Simulation summary

## Mn segregated at the fcc Rh Σ5 (310)[001] symmetric tilt GB, segregant areal density 1.09 nm^-2
RPBE results
remark: the same calculation in r2SCAN missed its lab check; the functionals disagree on the sign
segregation energy from its most stable site in bulk Rh (negative if bound) (most stable site): -0.05 eV

## diamond cubic Si (Fd-3m), interstitial Zn, charge +1, 1 unpaired electron, no free-carrier scattering
r2SCAN + T-matrix and Boltzmann transport results
remark: this method missed its lab check on dopants that give free carriers; leaves out scattering by the defect's spin or reorientation
lattice thermal conductivity at 300 K (1e17 defects/cm³): 164 W/(m K)
lattice thermal conductivity at 300 K (1e18 defects/cm³): 159 W/(m K)
lattice thermal conductivity at 300 K (1e19 defects/cm³): 134 W/(m K)
lattice thermal conductivity at 300 K (1e20 defects/cm³): 77.4 W/(m K)
lattice thermal conductivity at 300 K (1e21 defects/cm³): 28.9 W/(m K)

## single Ir adatom at an A-type step on Ir(111) with Mn in every other edge site
r2SCAN+rVV10 results
remark: this method missed its lab check on barriers; the adatom is metastable, as it's lower once it enters or rearranges the surface; the added element's arrangement is assumed
hopping barrier on the upper terrace: 0.398 eV
hopping barrier along the step's foot: 1.402 eV
barrier for descending the step by a hop, from its upper edge: 1.021 eV
Ehrlich-Schwoebel barrier by a hop (descent saddle less terrace saddle): 0.355 eV
barrier for descending the step by exchange, from its upper edge: 0.111 eV
Ehrlich-Schwoebel barrier by exchange (descent saddle less terrace saddle): -0.556 eV

## cleavage of the Si–Si bond in the Si cluster model SiH$_2$(SiH$_3$)-SiH$_3$ by HF in water, no further explicit waters, etchant at 1 mol/L, direct path with no adduct
LC-ωPBE-D3(BJ)/SMD//B3LYP-D4 results
remark: this method missed its lab check
Gibbs energy of the reactant complex relative to the separated reactants (25 °C): 19.5 kJ/mol
Gibbs energy of the transition state relative to the separated reactants (Si-F forms, Si-Si breaks and H transfer, 25 °C): 191.7 kJ/mol
Gibbs energy of the product complex relative to the separated reactants (25 °C): -67.6 kJ/mol